Calculated properties

## BaSe3 (space group Cmcm)
r²SCAN+rVV10 results
n-type DOS effective mass: 0.25 m_0
effective conduction band density of states (300 K): 3.1e+18 cm⁻³
splitting between the lowest and second-lowest conduction bands: 0.70 eV
hole effective mass: 0.40 m_0
m$_{dh}$*: 0.53 m_0
effective DOS N$_{v}$ (T = 300 K): 9.7e+18 cm⁻³